DFT results

formula & space group & system & method & remark & result \\
\hline
Os-Ga compound OsGa₂ & Fddd & (001)-oriented surface, slab thickness = 6.5 Å & BLYP & - & calculated band gap 0.00 eV \\
PdCs₂I₂Cl₄ & I4/mmm & (100)-oriented surface, slab thickness = 4.0 Å & r²SCAN & - & conduction band minimum below the vacuum level 5.07 eV \\
Sc-Pd-Ag compound ScPd₂Ag & P4/mmm & copper on the silver site (CuAg), 1 out of 8 & HSE & - & density of states within about 0.4 eV of the Fermi energy 0.296 states/eV per atom \\
hafnium zirconium gold germanide (HfZrAu₂Ge₄) & P4mm & neutral vacancy on the hafnium sublattice (VHf), 32-atom supercell, referenced to the pure elements & GGA-PBEsol & - & formation energy 2.83 eV \\
L12 Cu₃Pd & Pm3̄m & germanium on the palladium site (GePd), 1 out of 8 & DFT-LDA & - & density of states within about 0.4 eV of the Fermi energy 0.324 states/eV per atom \\
TiCsO₆I & P312 & neutral oxygen interstitial (Oᵢ), 27-atom supercell, referenced to the pure elements & DFT-LDA & doubtful: it includes the strain energy of another functional's geometry & formation energy 0.27 eV \\
titanium gallium carbide (Ti₂GaC) & R3̄m & neutral vacancy on the carbon sublattice (VC), periodic cell with 28 atoms & r²SCAN & - & average outward movement of the atoms coordinating the defect site 0.067 Å; maximum change in position of a host atom 0.067 Å \\
BSe & Fmm2 & nanosheet, 4L & DFT-LDA & doubtful & conduction-band effective mass 0.32 m_e \\
CeIrSn & P-62m & Ag substituting for Ir (next to 3 Ce and 6 Sn), 1 in 9 & GGA-PBEsol & - & density of states within about 0.4 eV of the Fermi energy 2.744 states/eV per atom; electron spin polarization in an energy window around E_F 27.57 %; largest atomic spin magnetic moment 0.407 Bohr magnetons \\
Fe3Co3PdNi9 & Pm & neutral Co vacancy (next to 1 Co, 2 Fe, 7 Ni and 2 Pd), 32-atom cell & HSE & - & density of states within about 0.4 eV of the Fermi energy 0.277 states/eV per atom; electron spin polarization in an energy window around E_F -28.35 %; total magnetic moment per cell 43.61 Bohr magnetons; largest atomic spin magnetic moment 3.412 Bohr magnetons \\
ScHf2Cu9 & C2/m & Au substituting for Cu (site 3 of 3), 1 in 27 & OFR2 & - & density of states within about 0.4 eV of the Fermi energy 0.801 states/eV per atom \\
hexagonal InYO₃ & P6₃cm & nickel on the indium site (NiIn), 1 out of 6 & r²SCAN+rVV10 & - & total magnetic moment per cell 3 Bohr magnetons; largest atomic spin magnetic moment 1.991 Bohr magnetons \\
Pt5Ni3Ge7Si & Pm & - & r²SCAN & - & unit cell dimension a 8.208 Å; cell length b 3.611 Å; unit-cell parameter c 8.213 Å \\
hexagonal LaH3O3 & P63/m & (0001) surface, 3.8 Å film & GGA-PBEsol & - & specific surface energy 0.44 J m-2 \\
L12 AgPt₃ & Pm3̄m & - & r²SCAN+SOC & - & density of states within about 0.2 eV of the Fermi energy 0.933 states/eV per atom \\
BaHfAu2Ga2 & P-6m2 & (11-20) surface, 8.9 Å film & GGA-PBEsol & - & density of states within about 0.2 eV of the Fermi energy 0.776 states/eV per atom \\
LaScIn & P4/nmm & Cd substituting for In, 1 in 8 & GGA-PBEsol & - & energy of substitution 0.65 eV \\
AgSeO₃ & P2₁/m & - & HSE03 & - & density of states within about 0.2 eV of the Fermi energy 0.461 states/eV per atom \\
hafnium tin selenide (HfSn₂Se₆) & P3̄m1 & neutral vacancy on the selenium sublattice (VSe) (site 1 of 3), 36-atom supercell, referenced to the pure elements & r²SCAN+D3(BJ)-ATM & doubtful: it includes the strain energy of another functional's geometry & formation energy 4.22 eV \\
Fe6SnSi & P4/mmm & Mn substituting for Fe (8-fold site), 1 in 24 & SevenNet-0 (machine-learned potential) & doubtful: it relaxed to a cell whose proportions differ from the given one's by over 8% & energy of substitution -0.07 eV \\
Al₃Cu₂NiHf₂Sc & Amm2 & neutral vacancy on the scandium sublattice (VSc), 36-atom supercell, referenced to the pure elements & GGA-PBEsol & - & formation energy 3.76 eV \\
TiCo2Pt & P42/mmc & - & GGA-PBEsol & - & density of states within about 0.4 eV of the Fermi energy 0.964 states/eV per atom; electron spin polarization in an energy window around E_F -38.13 %; largest atomic spin magnetic moment 0.955 Bohr magnetons \\
zirconium vanadium boride (ZrV₂B₂) & I4/mmm & molybdenum on the vanadium site (Mo_V), 1 out of 10 & N12 & - & density of states within about 0.4 eV of the Fermi energy 0.489 states/eV per atom \\
barium chromium sulfide (BaCrS₂) & P4/nmm & (100)-oriented surface, slab thickness = 11.4 Å & r²SCAN+rVV10 & - & density of states within about 0.2 eV of the Fermi energy 0.245 states/eV per atom; electron spin polarization in an energy window around E_F 100 %; largest atomic spin magnetic moment 3.615 Bohr magnetons \\